DFT results

At the PBEsol+D3(BJ) level, SrHg [R-3m] shows an electronic density of states near the Fermi level (within about 0.4 eV) of 0.621 states/eV per atom.

According to HSE06, a sheet of 4H-SnSe2 [P63mc] (1 layer) has a computed electronic band gap of 1.4 eV. Experimentally, bulk SnSe2 (P-3m1) has a band gap of 1.05 eV (approximate value).

According to PET-MAD-S 1.6 (machine-learned potential), 3C-CSi has a max. Γ phonon freq. (computed cell) of 806.8 cm⁻¹.

At the RPBE level, Al$_{2}$AsInN$_{2}$ [I-4m2] shows an electronic density of states near the Fermi level (within about 0.4 eV) of 0.140 states/eV per atom.